{"formula": "Ti7AlO12", "sg": "No. 1", "xc": "r²SCAN", "remark": "doubtful: the reference from which the result counts may be unsound", "energy of mixing from Al2O3 and Ti2O3 in the Pbcn structure [meV/atom]": 0.330}